Task: estimate the PBE+U result for perovskite KCoF<sub>3</sub> (#221) (remark: the highest polar mode's).
Answer: ω<sub>TO</sub>(Γ) 204 cm⁻¹

Q: What does OFR2 give for zinc-blende ZnSe (F-43m)?
A: The ω<sub>TO</sub>(Γ) is 209 cm⁻¹.
Experiment gives it a zone-centre TO phonon of 215 cm⁻¹ (infrared absorption maximum).

Task: estimate the PBEsol result for wurtzite BeO (P63mc) (remark: the highest polar mode's).
Answer: ω<sub>TO</sub>(Γ) 730 cm⁻¹
Measurements on BeO (P63mc) find a zone-centre TO phonon of 678 cm⁻¹ (wurtzite, A1, Raman spectroscopy).

Q: What does HSE06+D3 give for tellurobismuthite (Bi<sub>2</sub>Te<sub>3</sub>) (remark: the highest polar mode's)?
A: The ω<sub>TO</sub>(Γ) is 142 cm⁻¹.